Calculated properties

- clean Ru(0001) surface, reaction [C4H9S]* + HfCp2Me2 → Me* + [C4H9S]Hf(C5H5)2Me (HfCp2Me2 = bis(cyclopentadienyl)dimethylhafnium) at a full inhibitor layer of butanethiol (bound by BuSH → C4H9S* + ½ H2; 5.7 per nm²), 1.57 nm² periodic slab model: optB88-vdW//r2SCAN+rVV10 (remark: not checked against measurements; an inhibitor lifts off the surface, over an unknown barrier; from a constrained structure, not a true saddle) transition-state energy referenced to the reactants at infinite separation 6.17 eV, activation barrier from the adsorbed state 6.90 eV
- clean Cu(111) surface, reaction SiH3(NSi2H6) → SiH3* + NSi2H6* at a full inhibitor layer of aniline (bound by aniline → C6H6N* + ½ H2; 5.4 per nm²), less one molecule per cell,, 1.48 nm² periodic slab model: optB88-vdW//r2SCAN+rVV10 (remark: not checked against measurements; the inhibitors move aside, over an unknown barrier) transition-state energy referenced to the reactants at infinite separation 0.99 eV, activation barrier from the adsorbed state 1.50 eV, shift of the transition-state energy by the inhibitor, inhibited less uninhibited surface, each at its best site 0.42 eV
- a-HfO2 with a surface OH coverage of 6.7 per nm², reaction O-[C4H12NSi]* + Hf(NEtMe)4 → O-Hf(NEtMe)3* + [C4H12NSi]NEtMe (Hf(NEtMe)4 = tetrakis(ethylmethylamido)hafnium) at a full inhibitor layer of bis(dimethylamino)dimethylsilane (bound by SiMe2(NMe2)2 + H* → SiC4H12N* + C2H7N; 1.7 per nm²), 1.19 nm² periodic slab model: ωB97M-V//r2SCAN+rVV10 (remark: not checked against measurements; a higher saddle may lie on the way; from a constrained structure, not a true saddle; one patch of a glass that a learned potential made; other bonds change too; the true top may be higher) transition-state energy referenced to the reactants at infinite separation 0.75 eV
- clean TiN(100) surface, reaction C4H10O3P* + H2 → BuPO3H2 + H* at a full inhibitor layer of butylphosphonic acid (bound by BuPO3H2 → PC4H10O3* + ½ H2; 5.6 per nm²), 1.78 nm² periodic slab model: rev-vdW-DF2//r2SCAN+rVV10 (remark: r2SCAN+rVV10 missed its lab check on layers' densities and losses; a higher saddle may lie on the way) transition-state energy referenced to the reactants at infinite separation 2.60 eV, largest step barrier relative to a minimum on the path 1.37 eV
- clean W(110) surface, reaction Ru(tmm)(CO)3 → C7H5O3Ru* + H* (by C-H scission; Ru(tmm)(CO)3 = tricarbonyl(trimethylenemethane)ruthenium) at a full inhibitor layer of butanethiol (bound by BuSH → C4H9S* + ½ H2; 6.1 per nm²), less one molecule per cell,, 1.48 nm² periodic slab model: optB88-vdW//r2SCAN+rVV10 (remark: not checked against measurements; the reference layer relaxed to a lower form) transition-state energy referenced to the reactants at infinite separation 1.32 eV, activation barrier from the adsorbed state 2.06 eV, shift of the transition-state energy by the inhibitor, inhibited less uninhibited surface, each at its best site 5.91 eV, energy change of reaction from isolated reactants to adsorbed products 0.19 eV
- a-SiO2 with a surface OH coverage of 4.1 per nm², reaction OH* + Si(OH)(OtBu)3 → C12H27O4Si* + H2O (Si(OH)(OtBu)3 = tris(tert-butoxy)(hydroxy)silane) at a full inhibitor layer of (dimethylamino)trimethylsilane (bound by SiMe3(NMe2) + H* → SiC3H9* + C2H7N; 2.8 per nm²), 1.45 nm² periodic slab model: rev-vdW-DF2//r2SCAN+rVV10 (remark: not checked against measurements; one patch of a glass that a learned potential made; the slab has a lower form) transition-state energy referenced to the reactants at infinite separation 2.33 eV, activation barrier from the adsorbed state 3.00 eV, shift of the transition-state energy by the inhibitor, inhibited less uninhibited surface, each at its best site 2.28 eV, reaction energy from the separated reactants to the separated products 2.20 eV